Simulation summary

Compound	Symmetry	Theory	Plasma frequency [eV]	Rms Fermi velocity [×10⁵ m/s]	Resistivity times mean free path [×10⁻¹⁶ Ω m²]	Lowest plasma frequency [eV]	Highest plasma frequency [eV]	Resistivity times mean free path along best axis [×10⁻¹⁶ Ω m²]
Y2Rh2Pd	P4/mbm	r2SCAN meta-GGA	2.92	4.26	28.4	2.61	3.46	24.1